When W₂N in #141 is calculated with RPBE on rescaled r2SCAN geometries (remark: not checked against measurements), the area-normalized bulk ballistic conductance G_bal/A along [001] at 300 K is 0.722 ×10¹⁵ S/m². We ran DFT (r2SCAN) on Ta₂Si in #140 (remark: not checked against measurements) and found that its area-normalized bulk ballistic conductance G_bal/A along [1-1-1] at 300 K is 0.457 ×10¹⁵ S/m².